Computed values

Q: What does DFT-PBEsol give for RhCu (space group Pm-3m, cubic)?
A: The calculated energy band gap is 0.0 eV.

Q: What does DD-RSH-CAM give for LiCuAl2Se4 (space group I-4, tetragonal)?
A: The calculated energy band gap is 3.7 eV.

Q: What does DFT-PBEsol give for c-boron phosphide?
A: The calculated energy band gap is 1.1 eV.
Measurements on BP (F-43m) find a band gap of 2.0 eV (adamantine, 300 K).

Q: What does GW (G0W0 from PBE) give for CsRbHCl (space group R3m, rhombohedral) ((0001) in-plane biaxial strain of +1.6%)?
A: The calculated energy band gap is 5.5 eV.

Task: estimate the DD-r²SCANH result for wurtzite beryllium telluride (space group P6_3mc, hexagonal) (under 4 GPa).
Answer: calculated energy band gap 3.0 eV
In experiments on BeTe (F-43m) at ambient pressure, the band gap is 2.8 eV (indirect).

Q: What does SOGGA give for TaTiNb4Si4 (space group P4/m, tetragonal) ((001) in-plane biaxial strain of +0.5%)?
A: The calculated energy band gap is 0.0 eV.

Q: What does hybrid DFT (HSE06) give for AgCuHgGeSe4 (space group I-4, tetragonal) ((100) in-plane biaxial strain of +0.5%)?
A: The calculated energy band gap is 0.4 eV.

Task: estimate the HSE03 result for Sc3Co2Ga (space group P4/mmm, tetragonal).
Answer: calculated energy band gap 0.0 eV

Task: estimate the M11 result for GaAl3As2PSb (space group Pm, monoclinic) ((001) in-plane biaxial strain of -1%).
Answer: calculated energy band gap 5.0 eV

Task: estimate the WC result for B3 beryllium sulphide.
Answer: calculated energy band gap 2.9 eV
In experiments on it, the band gap is 5.5 eV.

Q: What does HSEsol give for BaCaNi2Ru2Ge4 (space group C222, orthorhombic)?
A: The calculated energy band gap is 0.0 eV.

Task: estimate the HSE12s result for MoTi4C5 (space group I4/m, tetragonal).
Answer: calculated energy band gap 0.0 eV

Q: What does rev-vdW-DF2 give for ZrSn2S2Se4 (space group C2/m, monoclinic) (under 0.5 GPa)?
A: The calculated energy band gap is 0.0 eV.

Q: What does DD-RSH-CAM give for Li2ScBS4 (space group I-4) (on the lattice of Li2AlBS4)?
A: The calculated energy band gap is 4.1 eV.

Q: What does DFT (LDA) give for CuZnBi (space group F-43m, cubic) (lattice fixed to that of CuSnBi)?
A: The calculated energy band gap is 0.0 eV.

Q: What does PBEsol+SOC give for AlSb (aluminum antimonide) (space group F-43m, cubic) ((001) in-plane biaxial strain of -1.2%)?
A: The calculated energy band gap is 0.8 eV.
When unstrained AlSb (sphalerite, F-43m) is measured, the band gap is 1.6 eV (298 K).